{"compound": "(010) Ti3CN2 surface", "space_group": "C2/c", "system": "slab thickness = 13.5 Å", "method": "PBEsol", "E_surf [J m⁻²]": 3.53}
{"compound": "(100) Sc2GaAl3N6 surface", "space_group": "C2/m", "system": "slab thickness = 4.5 Å", "method": "PBE", "vacuum work function [eV]": 3.42}
{"compound": "Ti2MoCN2", "space_group": "P-6m2", "system": "S atom occupying a N lattice site (S(N)), 1 out of 8", "method": "LDA", "density of states within about 0.4 eV of the Fermi energy [states/eV per atom]": 0.557}
{"compound": "YScAlN3", "space_group": "Imm2", "method": "HSE06", "theoretical bandgap [eV]": 1.58}
{"compound": "NaBi", "system": "(110)-oriented film, roughly 7 Å in thickness, a {100} face of the cubic parent, outermost sodium substituted with lithium", "method": "PBE", "theoretical bandgap [eV]": 0.00}
{"compound": "(110) cubic Li3Sb surface", "system": "slab thickness = 11.5 Å", "method": "PBE", "theoretical bandgap [eV]": 0.88, "measured": "bulk Li3Sb (β, Fm-3m): band gap 1.25 eV"}
{"compound": "Ga2NAs", "space_group": "P3m1", "system": "neutral N vacancy defect (v(N)) (site 2 of 2), 32 atoms per supercell", "method": "PBEsol", "remark": "doubtful", "cell spin magnetic moment [Bohr magnetons]": 0.004, "maximum site-projected spin moment [Bohr magnetons]": 0.000}
{"compound": "fluorite-type CoSi2", "space_group": "Fm-3m", "system": "(111) surface, 9.3 Å film", "method": "PBE", "nearest-neighbor distance averaged over all atoms [Å]": 2.306, "height difference between the highest and lowest nuclei in the film [Å]": 7.638, "minimum distance between any two atoms [Å]": 2.291}
{"compound": "(110) Na2BrF surface", "space_group": "P4/mmm", "system": "slab thickness = 5.6 Å", "method": "rSCAN", "remark": "doubtful: it includes the strain energy of another functional's geometry", "E_surf [J m⁻²]": 0.05}
{"compound": "GeBiSbTe4", "space_group": "R3m", "system": "freestanding sheet, layer count 1", "method": "rev-vdW-DF2", "nearest-neighbor distance averaged over all atoms [Å]": 2.999, "z_max − z_min of the atomic positions [Å]": 11.23, "lattice parameter a [Å]": 4.271}
{"compound": "SiO2", "system": "(0001)-oriented film, thickness ≈ 13 Å", "method": "HSE06@PBE", "electron affinity (EA) [eV]": 4.04}
{"compound": "CuZnS2", "space_group": "P-4m2", "system": "neutral Zn-on-Cu antisite, 32-atom cell", "method": "LDA", "density of states within about 0.4 eV of the Fermi energy [states/eV per atom]": 0.512}